| formula | space group | functional | first-shell ⟨d⟩ at the S site [Å] |
|---|---|---|---|
| SrCaS$_4$ | P2/c, monoclinic | HSE06 | 2.110 |